formula	symmetry	method	G [GPa]	tensile modulus [GPa]
Al$_3$IrNb$_2$	No. 194	GGA-PBEsol	105	265
BeRaSiS$_4$	No. 23	r²SCAN	19	49
2H-CuGaO2	P63/mmc	r²SCAN+U	63	168
ZrY$_2$N$_3$	No. 164	r²SCAN	147	354